First-principles data

Calculations on C14H20Cl2N2Na2O7S2 (C2, No. 5) with r²SCAN yield a refractive indices for light polarised (along b) of 1.604, a refractive indices for light polarised (at θ = 39° from z and φ = 180° from x) of 1.641 and a refractive indices for light polarised (at θ = 51° from z and φ = 0° from x) of 1.705.

Calculations on PbAl2O4 (Ama2) with r²SCAN yield a refractive indices for light polarised (along a) of 1.872, a refractive indices for light polarised (along b) of 1.837 and a refractive indices for light polarised (along c) of 1.872. Experiment gives PbAl2O4 (phase not stated) a refractive index of 1.91 (at 589 nm, in the basal plane) and a refractive index of 1.85 (at 589 nm, along c).

With r²SCAN and r²SCAN+rVV10, we obtain for PS3F (Pc) a refractive indices for light polarised (at θ = 31° from z and φ = 0° from x) of 1.884, a refractive indices for light polarised (along b) of 1.990 and a refractive indices for light polarised (at θ = 59° from z and φ = 180° from x) of 2.066.

With r²SCAN and r²SCAN+rVV10, we obtain for As2SO6 (P2_12_12, No. 18) a refractive indices for light polarised (along a) of 1.826, a refractive indices for light polarised (along b) of 1.893 and a refractive indices for light polarised (along c) of 1.706.

With r²SCAN, we obtain for Ag4TiS4 (I-42m, No. 121) a refractive indices for light polarised (across c) of 2.696 and a refractive indices for light polarised (along c) of 2.588.

Calculations on KYP4O12 (P2_1, No. 4) with r²SCAN yield a refractive indices for light polarised (along b) of 1.596, a refractive indices for light polarised (at θ = 46° from z and φ = 0° from x) of 1.610 and a refractive indices for light polarised (at θ = 44° from z and φ = 180° from x) of 1.615.

With r²SCAN, we obtain for ScGeNbO6 (P4_2nm, No. 102) a refractive indices for light polarised (across c) of 2.176 and a refractive indices for light polarised (along c) of 2.291.

With r²SCAN, we obtain for Mg2ZnO3 (Cmc2_1, No. 36) a refractive indices for light polarised (along a) of 1.771, a refractive indices for light polarised (along b) of 1.774 and a refractive indices for light polarised (along c) of 1.797.

Calculations on RuSi4P4 (P1, No. 1) with r²SCAN yield a refractive indices for light polarised (at θ = 45° from z and φ = −16° from x) of 3.620, a refractive indices for light polarised (at θ = 89° from z and φ = 76° from x) of 3.664 and a refractive indices for light polarised (at θ = 45° from z and φ = 167° from x) of 3.721.

Calculations on AgGaP2S6 (C2, No. 5) with r²SCAN yield a refractive indices for light polarised (at θ = 1° from z and φ = 0° from x) of 2.126, a refractive indices for light polarised (along a) of 2.755 and a refractive indices for light polarised (along b) of 2.756.

With r²SCAN, we obtain for Zr3TiO8 (I-42m, No. 121) a refractive indices for light polarised (across c) of 2.338 and a refractive indices for light polarised (along c) of 2.196.

Calculations on KTbGeS4 (P2_1, No. 4) with r²SCAN yield a refractive indices for light polarised (at θ = 3° from z and φ = 0° from x) of 1.955, a refractive indices for light polarised (along b) of 2.196 and a refractive indices for light polarised (at θ = 87° from z and φ = 180° from x) of 2.250.

With r²SCAN, we obtain for Y2Ag2Te3Se (Cm, No. 8) a refractive indices for light polarised (at θ = 2° from z and φ = 180° from x) of 2.987, a refractive indices for light polarised (at θ = 88° from z and φ = 0° from x) of 3.093 and a refractive indices for light polarised (along b) of 3.122.

Calculations on Li4Ta3NbO12 (R3, No. 146) with r²SCAN yield a refractive indices for light polarised (across c) of 2.175 and a refractive indices for light polarised (along c) of 2.170.

With r²SCAN and r²SCAN+rVV10, we obtain for defect chalcopyrite CdIn2Te4 (I-4) a refractive indices for light polarised (across c) of 2.906 and a refractive indices for light polarised (along c) of 2.910.

With r²SCAN, we obtain for Y4AgBiS8 (R3m, No. 160) a refractive indices for light polarised (across c) of 2.426 and a refractive indices for light polarised (along c) of 2.485.

Calculations on BOF (Cm, No. 8) with r²SCAN and r²SCAN+rVV10 yield a refractive indices for light polarised (at θ = 56° from z and φ = 180° from x) of 1.354, a refractive indices for light polarised (at θ = 34° from z and φ = 0° from x) of 1.429 and a refractive indices for light polarised (along b) of 1.558.

Calculations on AgMg2InTe4 (I-42m) with r²SCAN yield a refractive indices for light polarised (across c) of 2.595 and a refractive indices for light polarised (along c) of 2.558.

Calculations on Sr5(BO3)3Cl (C222_1, No. 20) with r²SCAN yield a refractive indices for light polarised (along a) of 1.725, a refractive indices for light polarised (along b) of 1.708 and a refractive indices for light polarised (along c) of 1.702.

With r²SCAN, we obtain for ZnIn2Te2S2 (P1) a refractive indices for light polarised (at θ = 84° from z and φ = −9° from x) of 2.612, a refractive indices for light polarised (at θ = 50° from z and φ = −105° from x) of 2.682 and a refractive indices for light polarised (at θ = 41° from z and φ = 88° from x) of 2.798.

With r²SCAN, we obtain for Ba4ZrTi3O12 (I4mm) a refractive indices for light polarised (across c) of 2.325 and a refractive indices for light polarised (along c) of 2.241.

Calculations on CaMg2CrN4 (Pmn2_1, No. 31) with r²SCAN yield a refractive indices for light polarised (along a) of 2.356, a refractive indices for light polarised (along b) of 2.297 and a refractive indices for light polarised (along c) of 2.339.

Calculations on Sr2ScGaS5 (Cmc2_1, No. 36) with r²SCAN yield a refractive indices for light polarised (along a) of 2.386, a refractive indices for light polarised (along b) of 2.284 and a refractive indices for light polarised (along c) of 2.277.

With r²SCAN, we obtain for BaGa2O4 (Ama2, No. 40) a refractive indices for light polarised (along a) of 1.783, a refractive indices for light polarised (along b) of 1.809 and a refractive indices for light polarised (along c) of 1.796.